Computed values

BaSrPd2Pb6 (space group Amm2) by r2SCAN+SOC (remark: doubtful: it includes the strain energy of another functional's geometry) => ΔE_mix vs. I4mm SrPdPb3 and I4mm BaPdPb3 0.312 meV/atom